Simulation summary

sodium chloride (100) on a zirconium oxysulfide (110) substrate, coincidence cell 2; r²SCAN+rVV10; work of interfacial separation 0.520 J/m2; minimum distance across the interface d_min 2.53 Å; interface dipole potential -1.04 eV
cubic tantalum nitride (100) on a strontium zinc oxide (101) substrate; r²SCAN+rVV10 (remark: this method failed a lab check: work of separation); work of interfacial separation 1.17 J/m2
silver chloride (111) on a potassium tetrachloropalladate(II) (100) substrate, coincidence cell 2; r²SCAN+rVV10; work of interfacial separation 0.485 J/m2; minimum distance across the interface d_min 2.69 Å; interface dipole potential 3.26 eV
platinum(100) on a PdCu₃(100) substrate; r²SCAN+rVV10; work of interfacial separation 4.26 J/m2; minimum distance across the interface d_min 2.47 Å; junction contact potential 1.20 eV
thallium fluoroberyllate (001) on a CuBS₂(103) substrate; r²SCAN+rVV10; work of interfacial separation 0.422 J/m2; minimum distance across the interface d_min 2.06 Å; interface dipole potential -0.990 eV
tungsten(110)/N-terminated tantalum nitride (0001) (tungsten carbide structure); r²SCAN+rVV10; work of separation (WoS) 5.77 J/m2; interfacial work of adhesion (bounded above by 2γ of the metal) 5.77 J/m2; contact angle 61.7 deg; equilibrium interfacial distance d_0 1.52 Å
gold(111) on a Ta₂Ni(110) substrate; r²SCAN+rVV10; work of interfacial separation 4.15 J/m2; minimum distance across the interface d_min 2.72 Å; junction contact potential 1.35 eV
nickel monoaluminide (110) on a Co₂MnSi(110) substrate; r²SCAN+rVV10; work of interfacial separation 4.36 J/m2; minimum distance across the interface d_min 2.44 Å; junction contact potential 0.0319 eV